First-principles data

When Pt<sub>2</sub>CoNiGa<sub>2</sub> in P-1 is calculated with hybrid DFT (HSE06), the computed E<sub>gap</sub> is 0.00 eV.
We ran DFT (PBEsol) on the point defect Nb<sub>Hf</sub> in HfTiGe in P4/nmm (1 out of 8) and found that its substitution energy E<sub>sub</sub> is 0.49 eV.
When a (001)-oriented surface of HfMoGe in Pnma (12.4 Å slab) is calculated with BEEF-vdW (remark: doubtful: it includes the strain energy of another functional's geometry), the surface energy γ is 2.19 J/m2.
When the point defect Cu<sub>Pd</sub> in CaMgPd<sub>2</sub>Ga<sub>2</sub> in P-3m1 (1 out of 12) is calculated with r²SCAN+SOC, the density of states N(E) averaged over approximately E<sub>F</sub> ± 0.4 eV is 0.399 states/eV per atom.
We ran hybrid DFT (HSE06) on a (110)-oriented surface of GeSiC in I4<sub>1</sub>md (5.9 Å slab) and found that its computed E<sub>gap</sub> is 0.00 eV.
We ran DFT (r2SCAN) on a (010)-oriented surface of Y<sub>6</sub>Bi<sub>5</sub>Te in C2/m (6.6 Å slab) and found that its workfunction is 3.71 eV.
When the point defect Li<sub>Al</sub> in NiAs-type AlP in P6<sub>3</sub>/mmc (1 out of 18) is calculated with MS-PBEl, the density of states N(E) averaged over approximately E<sub>F</sub> ± 0.4 eV is 0.283 states/eV per atom.
When a (11-20)-oriented surface of RbGaSbH in P3m1 (10.9 Å slab) is calculated with hybrid DFT (HSE06), the computed E<sub>gap</sub> is 1.99 eV.
When a (100)-oriented surface of BaRh<sub>2</sub>Zn<sub>2</sub> in I4/mmm (9.0 Å slab) is calculated with vdW-DF3-opt2, the workfunction is 3.83 eV.
When the neutral point defect V<sub>Ge</sub> (site 1 of 2) in Si<sub>4</sub>Ge<sub>3</sub>Sn in Pmm2 (supercell size: 32 atoms, reference: pure elements) is calculated with DFT (r2SCAN), the formation energy is 2.09 eV.
We ran HSEsol on TaWC<sub>2</sub> in P-6m2 and found that its computed E<sub>gap</sub> is 0.00 eV.
When Ni4Al in Imma is calculated with DFT-LDA, the density of states N(E) averaged over approximately E<sub>F</sub> ± 0.2 eV is 1.107 states/eV per atom, the spin polarization P close to the Fermi level is -20.27 % and the maximum local spin moment is 0.142 μ_B.